r²SCAN gives a (001)-oriented surface of KU2S2F4 (I4/mmm) a surface energy per unit area of 0.55 J m-2.
r²SCAN gives EuCu18In9Ga7HfO36 (P3m1) a V/N of 12.8 Å^3/atom.